Simulation summary

crystal	space group	case	theory	result
AlNbN2Br2	Pm, no. 6	+1% biaxial strain parallel to (100)	PBE+D3(BJ)	d_max from N to its first coordination shell 1.998 Å; strain along the (100) plane normal -0.432 %
anosovite-type Ta3N5	-	-	PBEsol	d_max from N to its first coordination shell 2.247 Å
Mg2SnGeN4	Pc	+1% biaxial strain in the (001) plane	PBEsol	d_max from N to its first coordination shell 2.122 Å; strain along the (001) plane normal -0.807 %
ordered Hf0.2Ti0.8N	Immm, no. 71	-	PBE	d_max from N to its first coordination shell 2.209 Å
Hf2Ti3CN4	C2/m, no. 12	+2% biaxial strain parallel to (100)	LDA	d_max from N to its first coordination shell 2.234 Å; strain along the (100) plane normal -0.942 %
YSc4GaN6	Cm, no. 8	-0.5% biaxial strain parallel to (100)	r2SCAN	d_max from N to its first coordination shell 2.562 Å; strain along the (100) plane normal 0.246 %
MnSnN2	C2/m, no. 12	+1.6% biaxial strain parallel to (010)	PBE	d_max from N to its first coordination shell 2.343 Å; strain along the (010) plane normal -0.919 %
Ti4CN3	C2/m, no. 12	-1.2% biaxial strain parallel to (001)	PBEsol	d_max from N to its first coordination shell 2.132 Å; strain along the (001) plane normal 0.657 %